DFT results

amorphous InGaZnO4, In atom (bonded to 5 O; to 4 O without the defect; 2.20 Å from the defect) at an O vacancy (charge +2; the missing O was bonded to 3 In and 1 Zn; nearest metals In at 2.2 Å, In at 2.4 Å, Zn at 2.5 Å, In at 2.5 Å and Zn at 3.1 Å) by LAK on r²SCAN geometries (remark: such values missed their lab check, which had only other elements; a learned potential made the glass) → quadrupole coupling C_Q of ¹¹⁵In 252 MHz